{"compound": "YScIn2N4", "space_group": "Fmmm", "system": "+3% uniaxial strain along [010]", "method": "PBE", "hole mass (harmonic mean over directions) [m_e]": 0.488, "energy relative to the unstrained cell [meV/atom]": 6.066, "uniaxial stress, positive in tension [GPa]": 4.795}
{"compound": "TiSi", "space_group": "Fm-3m", "method": "PBE", "density of states within about 0.2 eV of the Fermi level [states/eV per atom]": 0.302, "mean Fermi velocity [10⁵ m/s]": 3.409, "shear modulus (Hill average) [GPa]": 22.39, "Young's modulus (Hill average) [GPa]": 63.09, "elastic constant C11 [GPa]": 256.9, "elastic constant C12 [GPa]": 43.96, "expt.": "TiSi (Pnma): Young's modulus = 214.84 GPa"}